Simulation summary

formula	space group	case	functional	remark	result
InSe monolayer, free-standing, with one top-side Se point vacancy and one Ir atom	-	-	r2SCAN+rVV10	this method missed its lab check	binding energy at the most stable site, relative to the free atom (positive = bound) 7.22 eV; ETS (through-sheet penetration, free atom = 0) -3.70 eV; formation energy at the most stable site, referenced to bulk Ir 0.37 eV; transition-state energy for passing through the sheet, relative to bulk Ir 3.88 eV
one Zn atom on free-standing graphene with a single C vacancy whose 3 rim atoms are replaced by N	-	-	r2SCAN+rVV10	this method missed its lab check	binding energy at the most stable site, relative to the free atom (positive = bound) 2.18 eV; ETS (through-sheet penetration, free atom = 0) -0.99 eV; formation energy at the most stable site, referenced to bulk Zn -0.49 eV; transition-state energy for passing through the sheet, relative to bulk Zn 0.70 eV; energy of the most strongly bound site measured from the adatom state on the pristine sheet -2.03 eV; energy change from an adatom on the pristine sheet to the transition state for crossing the sheet -0.84 eV
one Cs atom on free-standing graphene with a divacancy whose 4 rim atoms are each terminated by one H	-	-	r2SCAN+rVV10	this method missed its lab check	binding energy at the most stable site, relative to the free atom (positive = bound) 1.89 eV; ETS (through-sheet penetration, free atom = 0) 6.37 eV; formation energy at the most stable site, referenced to bulk Cs -1.12 eV; transition-state energy for passing through the sheet, relative to bulk Cs 7.15 eV; energy of the most strongly bound site measured from the adatom state on the pristine sheet -0.15 eV; energy change from an adatom on the pristine sheet to the transition state for crossing the sheet 8.12 eV
one Re atom on suspended graphene with a tetravacancy of one C and its three nearest neighbours, mono-H-terminated at all 6 rim atoms	-	-	r2SCAN+rVV10	this method missed its lab check; a second code binds it more weakly; a lower state that displaces an atom of the sheet isn't counted	binding energy at the most stable site, relative to the free atom (positive = bound) 1.88 eV
one V atom on defect-free freestanding single-layer 1T-HfSe2	-	-	r2SCAN+rVV10	this method missed its lab check; may not be converged	binding energy at the most stable site, relative to the free atom (positive = bound) 3.00 eV; ETS (through-sheet penetration, free atom = 0) -0.76 eV; formation energy at the most stable site, referenced to bulk V 1.91 eV; transition-state energy for passing through the sheet, relative to bulk V 4.15 eV
CuAl2	I4/mcm	H-O pair (interstitial H and interstitial O), θ phase structure, 96-site supercell, 4.39 Å apart, sharing no host neighbours, H beside 2 Al, O beside 4 Al	PBEsol on rescaled r2SCAN geometries	not checked against measurements	pair binding energy (positive when binding is favorable) 0.039 eV
one V atom on a substrate-free 1T-ZrS2 single layer with an isolated S vacancy in the upper atomic plane of S	-	-	RPBE on r2SCAN+rVV10 geometries	the same calculation in r2SCAN+rVV10 missed its lab check	binding energy at the most stable site, relative to the free atom (positive = bound) 3.84 eV; ETS (through-sheet penetration, free atom = 0) -1.50 eV; energy of the most strongly bound site measured from the adatom state on the pristine sheet -0.17 eV; energy change from an adatom on the pristine sheet to the transition state for crossing the sheet 2.17 eV
one Mo atom on substrate-free monolayer 1H-MoS2 with an isolated O_S point defect in the top S sublayer	-	-	RPBE on r2SCAN+rVV10 geometries	the same calculation in r2SCAN+rVV10 missed its lab check	binding energy at the most stable site, relative to the free atom (positive = bound) 2.08 eV; ETS (through-sheet penetration, free atom = 0) 1.53 eV; energy of the most strongly bound site measured from the adatom state on the pristine sheet -1.26 eV; energy change from an adatom on the pristine sheet to the transition state for crossing the sheet 2.35 eV